- Sr2FePdO6 (C2/m, #12): r²SCAN+U cell volume per atom 12.1 Å3/atom
- Ag3Al4 (R-3m, #166): r2SCAN formation enthalpy -0.02 eV atom⁻¹
- HfZr2Ge2 (P4/mbm): r2SCAN formation enthalpy -0.86 eV atom⁻¹
- Ga2Te3 (Cc), temperature: 300, grain: 1: Boltzmann equation in r²SCAN average κ_L at 300 K (BTE, r2SCAN) 3.27 W/m-K, smallest eigenvalue of the κ_L tensor at 300 K (r2SCAN-BTE) 2.68 W/m-K, ratio of maximum to minimum directional lattice thermal conductivity at 300 K from the Boltzmann transport equation with the r2SCAN functional 1.43, average relative linewidth ⟨Γ/ω⟩ at 300 K from the r2SCAN phonon Boltzmann equation 1.10 %, off-diagonal fraction κ_OD/κ_L at 300 K (BTE, r2SCAN) 1.80 %, average lattice thermal conductivity at 300 K for a grain size of 1 nm (BTE, r2SCAN) 0.253 W/m-K; vs measured: Ga2Te3 (sphalerite, F-43m): thermal conductivity 1.4 W/(m K) (approximate)
- Ca3PbSe4 (R-3m, #166): r2SCAN calculated electronic band gap 2.32 eV
- YNi4P2 (P42/mnm, #136): r2SCAN net magnetic moment μ 0.00 Bohr magnetons per atom
- BaMnPF (P4/nmm, #129): r2SCAN formation enthalpy -2.24 eV atom⁻¹
- NiAl2 (103) (I4/mmm, #139), ISPIN = 1: r2SCAN workfunction 4.32 eV
- Ti3SnO (Cmcm, #63): Eliashberg theory (on r²SCAN's linear response, with PBEsol's spin-orbit correction) linear specific heat coefficient γ_el (r2SCAN, incl. any SOC correction) 15.05 mJ/(mol K²), anisotropic Eliashberg T_c (r2SCAN, with any spin-orbit correction) 8.7 K, electron-phonon coupling constant 0.83, r2SCAN superconducting transition temperature from isotropic Eliashberg theory including any spin-orbit correction 7.6 K, r2SCAN pairing gap variation over the Fermi surface, with spin-orbit correction if any 89 %, London magnetic penetration depth of the defect-free crystal (r2SCAN plus any SOC correction) 83 nm
- Cu2InAlSeS3 (P1, #1): phonons at Γ and the response to a field (r²SCAN) static relative permittivity supplied to AMSET 9.8, ħω_po 35 meV
- MgZr8 (I4/mmm, #139): PBEsol cell volume per atom 22.1 Å3/atom
- LiNiSn2 (Fm-3m, #225): r2SCAN density 7.24 g/cm³, energy above the lowest-energy combination of other phases 186 meV/atom, atomization energy per atom 3.24 eV atom⁻¹, Fermi-level density of states 0.44 per eV per atom
- K3SiTe3 (C2/m): r²SCAN+rVV10 formation enthalpy -0.97 eV atom⁻¹
- LaCoSi3 (112) (I4mm, #107), ISPIN = 1: r2SCAN surface energy per unit area 1.28 J/m²
- NbW2Mo8 (C2/m), (010) surface: r2SCAN workfunction 4.53 eV
- Ti2GeO6 (P42/mnm, #136): r²SCAN+U+rVV10 formation enthalpy -2.83 eV atom⁻¹
- TiNb5C5 (Cm, #8): isotropic Eliashberg theory in PBEsol superconducting T_c within the isotropic approximation to Eliashberg theory 0.0 K
- NaCaTiTaO6 (Pc, #7): Boltzmann equation in the hybrid HSE06 fractional contribution of the wave-like channel to κ_ph at T = 300 K (BTE, HSE06 force constants) 30.62 %, κ_ph anisotropy ratio (max/min, 300 K, HSE06-BTE) 1.07, lattice thermal conductivity along the least conductive direction at 300 K (BTE, HSE06) 2.94 W/m-K, mean frequency-normalised phonon linewidth at 300 K from HSE06 Boltzmann transport 3.55 %, HSE06 lattice thermal conductivity κ_lat at 300 K, averaged over x, y and z 3.01 W/m-K
- Ba2UO5 (100) (C2/c, #15): r2SCAN valence band maximum below the vacuum level 3.55 eV
- Cd5SeS4 (P21, #4), carriers: electrons: HSE06 HSE06 electron effective mass along the lightest direction 0.16 m0, largest principal electron effective mass (HSE06) 0.17 m0, assured electron density-of-states effective mass (HSE06) 0.16 m0, electron complexity factor (HSE06) 1, assured HSE06 conduction-band complexity factor 1, HSE06 minimum direct CB1–CB2 splitting near the CBM 1.54 eV
- ThRh2In2 (Cmc21): r2SCAN cell volume per atom 21.2 Å3/atom
- NiPdSn2 (Pmc21, #26): r2SCAN modulus of elasticity in shear 36 GPa, E 97 GPa
- Li2Cu3Ge (R-3m): r2SCAN modulus of elasticity in shear 41 GPa, E 105 GPa
- ZrOSe (P213, #198): r2SCAN density 6.19 g/cm³, energy above the lowest-energy combination of other phases 34 meV/atom, atomization energy per atom 6.31 eV atom⁻¹